Formula, Space group, System, Functional, Result
monoclinic Hf4NbC5, No. 12, "neutral Hf monovacancy (VHf) (site 1 of 2), 30 atoms per supercell", DFT-r2SCAN, DOS near E_F (about ±0.4 eV) 0.317 states/eV per atom
Ca2LaRh, Cmcm, "Co substituting for Rh, 1 in 6", OFR2, DOS near E_F (about ±0.4 eV) 0.775 states/eV per atom
triclinic Zn4InGaMg2, No. 2, -, DFT-r2SCAN, DOS near E_F (about ±0.4 eV) 0.306 states/eV per atom; mixing energy relative to Zn2GaMg and Zn2InMg in the C2/m structure 4.673 meV atom⁻¹
tetragonal Y8Sn5Bi, No. 82, "neutral Bi-on-Y antisite defect (BiY) (site 1 of 2), 28 atoms per supercell", DFT-PBEsol, DOS near E_F (about ±0.4 eV) 0.581 states/eV per atom
hexagonal Zr3O, No. 182, "Br incorporated on the O sublattice (BrO), 1 in every 6 substituted", r2SCAN+rVV10, DOS near E_F (about ±0.4 eV) 0.645 states/eV per atom
tetragonal Hf2PdCu2, No. 127, "Ni incorporated on the Pd sublattice (NiPd), 1 in every 6 substituted", OFR2, DOS near E_F (about ±0.4 eV) 0.767 states/eV per atom
Sr3Ir2Ga4, C2/m, -, DFT-PBEsol, DOS near E_F (about ±0.4 eV) 0.592 states/eV per atom
monoclinic Ba3Pt7B2, No. 12, "Ga incorporated on the B sublattice (GaB), 1 in every 6 substituted", DFT-r2SCAN, DOS near E_F (about ±0.4 eV) 0.278 states/eV per atom
hexagonal Zr2S, No. 194, "neutral S monovacancy (VS), 24 atoms per supercell", DFT-PBEsol, DOS near E_F (about ±0.4 eV) 0.651 states/eV per atom
V3S4, P63/m, "C substituting for S (4-fold site), 1 in 16", DFT (LDA), DOS near E_F (about ±0.4 eV) 0.605 states/eV per atom
Zr2Sc16As6P9S3, P-1, middle pair, r2SCAN+SOC, DOS near E_F (about ±0.4 eV) 0.246 states/eV per atom
tetragonal Zr4NiSn, No. 124, "Sb incorporated on the Sn sublattice (SbSn), 1 in every 4 substituted", r2SCAN+SOC, DOS near E_F (about ±0.4 eV) 1.051 states/eV per atom
cubic V3Ir, No. 225, "neutral vanadium monovacancy (v(V)) (next to 8 V), 32 atoms per supercell", DFT-r2SCAN, DOS near E_F (about ±0.4 eV) 0.714 states/eV per atom
hexagonal Ba2Ga3Si, No. 187, -, PBEsol+D3, DOS near E_F (about ±0.4 eV) 0.587 states/eV per atom
orthorhombic Cu5Ge, No. 65, "neutral Cu-on-Ge antisite defect (CuGe), 36 atoms per supercell", r2SCAN+rVV10, DOS near E_F (about ±0.4 eV) 0.307 states/eV per atom
tetragonal ZnNi2Se4, No. 141, "neutral Zn monovacancy (VZn), 28 atoms per supercell", r2SCAN+rVV10, DOS near E_F (about ±0.4 eV) 0.596 states/eV per atom